Formula, Symmetry, Case, Theory, Remark, Result
clean C54-TiSi₂(001) surface, -, "reaction aniline → C6H6N* + H* (by C-H scission), 1.57 nm² surface unit cell", r²SCAN+rVV10, this method missed its lab check on barriers; the slab has a lower form, apparent activation energy relative to the separated reactants -0.37 eV
bare rutile TiO2(110), -, "O atom (in ClMoO2; bonded to Mo) of the adsorbed product of the step MoO2Cl2 → MoO2Cl* + Cl*, coverage 0.87 per nm²", r²SCAN ΔSCF on r²SCAN+rVV10 geometries, "its lab check passed, but had no case like this; the product may have lower forms", "O 1s binding energy (referenced to the vacuum level of the adsorbate-free surface, calibrated to one measured line) 536.71 eV; O 1s binding energy shift relative to the substrate peak 0.65 eV; initial-state O 1s chemical shift referenced to the substrate signal 0.67 eV; final-state contribution to the O 1s core-level shift relative to the substrate peak -0.02 eV"
α-cristobalite SiO₂(101) surface with 4.9 F atoms per nm², -, "adsorbed atomic O, surface concentration Γ = 0.61 nm⁻²", r²SCAN on r²SCAN+rVV10 geometries, a bond of the surface opens, change in the vacuum energy level from the adsorbate-free to the adsorbate-covered surface 0.04 eV
hydroxylated m-HfO₂(1̄11) (2.3 terminal OH and 2.3 μ-OH per nm²), -, "band of the O-H stretch of hydrogen-bonded OH bonded to two Hf (one mode per cell) at the reacting site after the step O-H* + O-HfCl3* → (O)2HfCl2* + HCl (earlier: HfCl4 binds at O-H and loses Cl as HCl), 1.3 nm² supercell", r²SCAN+rVV10, such values missed their lab check in r2SCAN+rVV10; the product may have lower forms, harmonic frequency 3127 cm^-1; vibrational wavenumber in the harmonic approximation with hydrogen exchanged for deuterium 2281 cm^-1
Ni(CH₂CHCH₂)₂ adsorbed on the Ni (111) facet, -, -, optB88-vdW//rev-vdW-DF2, the same calculation in rev-vdW-DF2 missed its lab check on binding energies, harmonic Gibbs free energy of adsorption at 10 Pa and 200 °C -0.66 eV; harmonic Gibbs free energy of adsorption at 10 Pa and 300 °C -0.38 eV; harmonic Gibbs free energy of adsorption at 10 Pa and 400 °C -0.10 eV
the aqueous reaction SiF2(SiH3)2 + NH3 → SiF2(NH2)(SiH3) + SiH4, -, "undissociated molecules at 1 mol/L in pure water, no explicit solvent", ωB97M-V/C-PCM//B3LYP-D4, checked against only a few measurements, ΔG at 25 °C -92.3 kJ/mol
bare Rh(111) surface, -, "surface Rh atom (bonded to 9 Rh, and to N of the adsorbate; 0.1 Å above the adsorbate-free surface's top heavy atom; one of 3 alike) beside the adsorbed product of the step N2H4 → NHNH2* + H* (N2H4 dissociates at a bond to H), surface concentration Γ = 1.01 nm⁻²", PBEsol ΔSCF on r²SCAN+rVV10 geometries, the product may have lower forms, "EB(Rh 3d5/2) (EF = 0, calibrated to one experimental line) 307.12 eV; Rh 3d5/2 binding energy shift relative to the substrate peak -0.10 eV"
8-formula-unit BaZrO₃ perovskite supercell with 1 Ca substituted for Ba, -, "stress-free, space group Pm", PBEsol, not checked against measurements, "softest optical mode frequency at Γ (40 atoms per cell, LO-TO splitting not included) 45 cm^-1; highest optical phonon frequency at q = 0 (40-atom cell, no non-analytical correction) 786 cm^-1"
silicon, "Fd3̄m, cubic", "(110) facet, surface relaxed with 1×1 periodicity, 19.2 Å slab terminated at a 1.92 Å interplanar gap, Si lying 2.06 Å inward of the highest surface atom", r2SCAN, -, vertical shift from the bulk lattice site (positive towards the vacuum) 0.05 Å; magnitude of the lateral shift from the unrelaxed bulk position 0.04 Å; q_Bader 0.09 e; nearest-neighbour Si-Si distance 2.347 Å
aqueous oxidation of the Si-Si bond of SiH3-SiH3 (a cluster model of silicon) by H2O2, -, "3 extra explicit H2O, [etchant] = 1 M, multistep oxidation pathway", ωB97M-V/SMD//B3LYP-D4, this method missed its lab check, "Gibbs free energy of the reactant complex relative to the separated reactants at 25 °C 27.5 kJ/mol; G_rel of the 1st TS (Si–O formation with 2-fold H transfer, 25 °C, separated reactants as reference) 106.0 kJ/mol; Gibbs free energy change for forming the intermediate adduct from the separated reactants at 25 °C 106.0 kJ/mol; ΔG(25 °C) for separated reactants → TS2 (Si–Si and O–O cleavage with Si–O formation and H transfer) 137.9 kJ/mol; relative Gibbs energy of the post-reaction complex (25 °C, separated reactants as zero) -474.6 kJ/mol"
amorphous InGaZnO4 of low density (5.53 g/cm³), -, "O atom (bonded to 2 Ga and 1 Zn; 2.95 Å from the defect) at an O vacancy (charge +2; the missing O was bonded to 1 In, 2 Ga and 1 Zn; nearest metals Ga at 2.1 Å, Ga at 2.2 Å, In at 2.5 Å, Zn at 2.8 Å and Ga at 3.7 Å)", r2SCAN, such values missed their lab check; a learned potential made the glass, oxygen-17 quadrupolar coupling C_Q -6.24 MHz; electric field gradient asymmetry parameter 0.81
the gas-phase oxidative addition Pt(CH3)2(cod) + HCl → PtH(CH3)2(cod)Cl, -, "cod: 1,5-cyclooctadiene", ωB97M-V//ωB97X-D3(BJ), -, "transmission coefficient κ (Eckart tunneling, highest TS, 100 °C) 1.3; transmission coefficient κ (Eckart tunneling, highest TS, 200 °C) 1.2; transmission coefficient κ (Eckart tunneling, highest TS, 300 °C) 1.1; transmission coefficient κ (Eckart tunneling, highest TS, 400 °C) 1.1"
random zinc-blende Ga0.25Al0.75Sb alloy, -, -, r2SCAN, -, mean Bader charge of Ga 0.40 e; mean Bader charge of Al 1.83 e; mean Bader charge of Sb -1.47 e
SiF₂ on Si-terminated tetragonal MoSi₂(112), -, -, rev-vdW-DF2, this method missed its lab check on binding energies, harmonic Gibbs free energy of adsorption at 10 Pa and 200 °C -0.47 eV; harmonic Gibbs free energy of adsorption at 10 Pa and 300 °C -0.21 eV; harmonic Gibbs free energy of adsorption at 10 Pa and 400 °C 0.04 eV
CaAl2Si2, P-3m1, r2SCAN structure, LAK, "its Fermi surface is small, so slight doping could change this greatly", G/A (ballistic) across (0001) 0.00975 ×10¹⁵ S/m²; G/A (ballistic) across (101̄0) 0.0173 ×10¹⁵ S/m²; G/A (ballistic) across (112̄0) 0.0175 ×10¹⁵ S/m²; G/A (ballistic) across (101̄1) 0.0163 ×10¹⁵ S/m²
reactant-complex minimum on the gas-phase potential energy surface for HfI₄ + Si(OOH)(OSiH₃)₃ → Hf(OOSi(OSiH₃)₃)I3 + HI, -, singlet; second reactant: a molecular model of a hydroperoxide; surface modeled: silica, PW6B95-D3(BJ)//ωB97X-D3(BJ), not checked against measurements, relative enthalpy at 298 K (vs. separated reactants) -93.5 kJ/mol
β-Si₃N₄(0001) bearing 6.0 NH₂ groups and 6.0 NH groups per nm², -, "reaction N-SiH2(NEt2)* + NH3 → N-SiH2(NH2)* + HNEt2 (co-reactant's ligand exchange; following N-H* + SiH2(NEt2)2 → N-SiH2(NEt2)* + HNEt2; the grafted Si is bonded to one NH of the surface), surface cell area 1.50 nm²", ωB97M-V//r²SCAN+rVV10, r2SCAN+rVV10 missed its lab check on barriers, "activation energy from the adsorbed state 1.60 eV; TS energy vs. separated reactants 1.31 eV; energy barrier of the reverse surface reaction, from adsorbed products 1.49 eV; max(Ej − Ei) over all states i and later states j of the reaction path, including the desorbed state 1.60 eV"
amorphous In-Zn-O with In:Zn = 1:5, -, "In atom (with a share of the trapped electrons; neighbours O at 2.10, 2.21 and 2.23 Å; nearest metal Zn at 2.60 Å; 4.26 Å from the defect) at interstitial H (charge -1; as a hydroxyl; nearest metals Zn at 2.3 Å, Zn at 2.3 Å, Zn at 2.6 Å, Zn at 2.7 Å and Zn at 2.9 Å)", r2SCAN, "a learned potential made the glass; it may ionize in a larger cell; metals trap two of the electrons, and in HSE06 such forms are almost never as stable as charge +1", excess s-electron population in the atomic sphere over that of the same atom in the absence of the defect 0.19
pristine Ru(0001), -, "reaction AlMe3 → AlMe2* + Me* (AlMe3 = trimethylaluminium) at a full inhibitor layer of (dimethylamino)trimethylsilane (bound by SiMe3(NMe2) → SiC5H14N* + ½ H2; 1.9 per nm²), 1.57 nm² surface unit cell", rev-vdW-DF2//r²SCAN+rVV10, "not checked against measurements; from a constrained structure, not a true saddle; other bonds change too; the inhibitors move aside, over an unknown barrier; the top may be a constrained point on the way into the layer", apparent activation energy relative to the separated reactants -0.14 eV
Mg-doped monoclinic Hf₀.₅Zr₀.₅O₂ (P21/c) with Mg on 3.12% of cation sites and charge-compensating vacancies on 1.56% of O sites, -, "σ = 0, single SQS configuration, Zr₁₆Hf₁₅MgO₆₃", LDA, not checked against measurements, ε∞ (mean) 5.06
first transition state in the aqueous cleavage of the Si-F bond of Si(OSiH3)3-F (a cluster model of fluorinated SiO2) by NH3, -, "3 further explicit waters, etchant at 1 mol/L, associative path; at this point: Si-N forms", ωB97M-V/SMD//B3LYP-D4, -, Wiberg bond index (WBI) for the Si-F bond to the departing group 0.54; central Si atomic charge (IAO) 1.95 e; intrinsic atomic orbital (IAO) charge of the departing fluorine -0.60 e; WBI of the forming Si–N bond 0.19
bare TiN(100) surface, -, "reaction SiMe2(NMe2)2 → C6H17N2Si* + H* (by C-H scission, on the surface's metal atoms; SiMe2(NMe2)2 = bis(dimethylamino)dimethylsilane), 1.16 nm² surface unit cell", rev-vdW-DF2//r²SCAN+rVV10, r2SCAN+rVV10 missed its lab check on barriers, activation barrier from the adsorbed state 1.59 eV; apparent activation energy relative to the separated reactants 0.41 eV
gas-phase reaction Ni(dmamp)2 → Ni(dmamp) + dmamp, -, dmamp: 1-dimethylamino-2-methyl-2-propoxo, PBE0-D3(BJ), not checked against measurements; a ground state's spin is unsure, bond strength as the dissociation enthalpy at T = 298 K 413.2 kJ/mol; reaction entropy at a temperature of 298 K and a pressure of 1 bar 254 J/(mol K)
gas-phase reaction H2O + cyclo[OSiH2OSiH2OSiH2] → HOSiH2OSiH2OSiH2OH, -, second reactant: a molecular model of a siloxane ring of three Si; surface modeled: silica, ωB97X-D3(BJ), -, distance between the H and O atoms of the reacting bond in the first reactant 0.96 Å; MBO of the reacting H–O bond in reactant 1 1.00; internuclear distance of the reacting Si–O bond in the second reactant 1.64 Å; Mayer bond order (MBO) of the reactive Si–O bond in the second reactant 1.11; reaction-site Si charge in the second reactant from Hirshfeld population analysis 0.51 e